Simulation summary

[r2SCAN+rVV10] calcium copper antimonide (Ca2CuSb2) in Cmc21, no. 36: Cu 3d orbital occupancy per atom = 9.8, centroid of the occupied Cu 3d PDOS (E_F = 0) = -2.60 eV, Sb 5s orbital occupancy per atom = 1.8, centroid of the occupied Sb 5s PDOS (E_F = 0) = -8.85 eV, Sb 5p orbital occupancy per atom = 4.6, centroid of the occupied Sb 5p PDOS (E_F = 0) = -1.83 eV
[r2SCAN+rVV10] C10H13IO5S in P-1: S 3p orbital occupancy per atom = 2.7, VBM-referenced center of mass of the occupied S 3p partial DOS = -4.59 eV, I 5p orbital occupancy per atom = 2.5, VBM-referenced center of mass of the occupied I 5p partial DOS = -5.08 eV
[r²SCAN] yttrium rhodium silicide (Y2RhSi2) in C2/m, no. 12: Y 4d orbital occupancy per atom = 2.1, centroid of the occupied Y 4d PDOS (E_F = 0) = -2.30 eV, Rh 4d orbital occupancy per atom = 8.4, centroid of the occupied Rh 4d PDOS (E_F = 0) = -3.05 eV, Si 3p orbital occupancy per atom = 2.9, centroid of the occupied Si 3p PDOS (E_F = 0) = -3.00 eV
[r2SCAN+rVV10] Fe3Te2 in Ibam: Fe 3d orbital occupancy per atom = 6.7, centroid of the occupied Fe 3d PDOS (E_F = 0) = -2.83 eV, Te 5s orbital occupancy per atom = 1.9, centroid of the occupied Te 5s PDOS (E_F = 0) = -11.88 eV, Te 5p orbital occupancy per atom = 4.5, centroid of the occupied Te 5p PDOS (E_F = 0) = -3.65 eV
[r²SCAN] intermetallic RbKCdPb in Ama2, no. 40: Pb 6s orbital occupancy per atom = 1.8, VBM-referenced center of mass of the occupied Pb 6s partial DOS = -8.03 eV, Pb 6p orbital occupancy per atom = 3.9, VBM-referenced center of mass of the occupied Pb 6p partial DOS = -1.03 eV
[r²SCAN] CuLiO2Se2Tb2 in P-4m2, no. 115: Tb 5d orbital occupancy per atom = 1.3, VBM-referenced center of mass of the occupied Tb 5d partial DOS = -4.14 eV, Cu 3d orbital occupancy per atom = 9.8, VBM-referenced center of mass of the occupied Cu 3d partial DOS = -1.79 eV, O 2p orbital occupancy per atom = 4.8, VBM-referenced center of mass of the occupied O 2p partial DOS = -3.84 eV
[r²SCAN] YCuZnAs2 in P3m1: Y 4d orbital occupancy per atom = 2.1, Cu 3d orbital occupancy per atom = 9.8, VBM-referenced center of mass of the occupied Cu 3d partial DOS = -3.19 eV, Zn 3d orbital occupancy per atom = 10, VBM-referenced center of mass of the occupied Zn 3d partial DOS = -8.19 eV, As 4s orbital occupancy per atom = 1.6
[r²SCAN] AsBa2FeO3Sc in P4/nmm, no. 129: As 4s orbital occupancy per atom = 1.7, VBM-referenced center of mass of the occupied As 4s partial DOS = -10.96 eV, As 4p orbital occupancy per atom = 4.4, VBM-referenced center of mass of the occupied As 4p partial DOS = -2.91 eV, O 2p orbital occupancy per atom = 5.1, VBM-referenced center of mass of the occupied O 2p partial DOS = -3.62 eV
[r2SCAN+rVV10] C11H14N2O4S in P21, no. 4: N 2p orbital occupancy per atom = 3.9, VBM-referenced center of mass of the occupied N 2p partial DOS = -6.35 eV, S 3p orbital occupancy per atom = 1.4, VBM-referenced center of mass of the occupied S 3p partial DOS = -8.01 eV
[r²SCAN] Ca2PdCu3Ge4 in P-4m2: Ge 4p orbital occupancy per atom = 3.3, centroid of the occupied Ge 4p PDOS (E_F = 0) = -3.11 eV
[r²SCAN] Zr4RhZn3 in P4/mmm: Zr 4d orbital occupancy per atom = 3.4, centroid of the occupied Zr 4d PDOS (E_F = 0) = -2.07 eV, Rh 4d orbital occupancy per atom = 8.3, centroid of the occupied Rh 4d PDOS (E_F = 0) = -3.18 eV, Zn 3d orbital occupancy per atom = 9.9, centroid of the occupied Zn 3d PDOS (E_F = 0) = -7.40 eV
[r²SCAN] Ti2Ir2BiSb in Pm: Bi 6p orbital occupancy per atom = 3.6, VBM-referenced center of mass of the occupied Bi 6p partial DOS = -3.58 eV, Sb 5s orbital occupancy per atom = 1.6, VBM-referenced center of mass of the occupied Sb 5s partial DOS = -10.22 eV, Sb 5p orbital occupancy per atom = 3.6, VBM-referenced center of mass of the occupied Sb 5p partial DOS = -3.81 eV